{"formula": "LiNi₄Au₂Cd", "sg": "Pmmm, #47", "case": "in the LiPt₄Au₂Cd lattice", "xc": "LDA", "remark": "doubtful", "DOS near E_F (about ±0.2 eV) [states/eV per atom]": 1.183}
{"formula": "CoNiO₂", "sg": "R3̄m, #166", "case": "-1.2% biaxial strain parallel to (0001)", "xc": "PBEsol", "volume [Å³/atom]": 8.7}
{"formula": "Ti₂SeTe₃", "sg": "P3m1, #156", "case": "in the Mo₂SeTe₃ lattice", "xc": "LDA (VWN)", "theoretical band gap [eV]": 0.00}
{"formula": "Mn2ZrTiO6", "sg": "R3", "case": "+3.6% biaxial strain in the (0001) plane", "xc": "HSE06", "remark": "not the ground state", "largest local magnetic moment (spin contribution) [μ_B]": 4.574}
{"formula": "cooperite (PtS)", "case": "+2% biaxial strain parallel to (001)", "xc": "PBEsol", "E_strained − E_unstrained [meV atom⁻¹]": 7.051, "mean biaxial stress (tension positive) [GPa]": 3.126}
{"formula": "HfGeSiS₆", "sg": "P2, #3", "xc": "PBE", "volume [Å³/atom]": 32.6}
{"formula": "Al2NP", "sg": "P-4m2", "xc": "PBE", "remark": "doubtful", "DOS near E_F (about ±0.2 eV) [states/eV per atom]": 0.081}
{"formula": "TiF₂Cl₂", "sg": "Cmmm, #65", "case": "biaxially strained by +1% in the (010) plane, cell otherwise fixed", "xc": "r2SCAN", "remark": "doubtful", "hole effective mass (harmonic mean over directions) [m_e]": 1.546}
{"formula": "K2MgH4", "sg": "I4/mmm", "case": "+3.6% biaxial strain in the (001) plane, other dimensions held", "xc": "PBE+D3(BJ)", "theoretical minimum direct band gap [eV]": 3.929}
{"formula": "Ru₂Si", "sg": "P6₃/mmc, #194", "xc": "r2SCAN", "DOS near E_F (about ±0.2 eV) [states/eV per atom]": 0.877, "near-E_F spin polarization [%]": -47.28, "largest local magnetic moment (spin contribution) [μ_B]": 1.050}
{"formula": "wurtzite SiC", "case": "ε_[0001] = +0.5%, uniaxial", "xc": "PBE", "E_strained − E_unstrained [meV atom⁻¹]": 0.415, "uniaxial tensile stress (negative in compression) [GPa]": 2.598}
{"formula": "Rb₂TaCl₆", "sg": "Fm3̄m, #225", "xc": "PBEsol", "remark": "without LO-TO splitting", "highest-frequency Γ mode without LO–TO splitting [1/cm]": 343}
{"formula": "Si₂GeO₆", "sg": "C222, #21", "case": "at 20 GPa", "xc": "r2SCAN", "effective mass of electrons [m_e]": 0.55}
{"formula": "HfMoO₅", "sg": "Pm, #6", "case": "+1.5% biaxial strain parallel to (001)", "xc": "PBE", "distance from Hf to its farthest first-shell neighbor [Å]": 2.385, "perpendicular strain ε_⊥ along the (001) normal [%]": -0.648}
{"formula": "GaAl3Sb2As2", "sg": "Pm", "xc": "r2SCAN", "shortest As nearest-neighbour distance [Å]": 2.464, "distance from As to its farthest first-shell neighbor [Å]": 2.507}
{"formula": "Nb3CN", "sg": "R3m", "xc": "PET-OMAD-S (machine-learned potential)", "remark": "without LO-TO splitting", "highest-frequency Γ mode without LO–TO splitting [1/cm]": 622}